Computed values

compound  space group  functional  result
CaMn2P2  No. 164  DFT (LDA)  ΔEf -0.72 eV per atom
RbI2  I4/mmm  B1WC  computed lowest direct bandgap 2.661 eV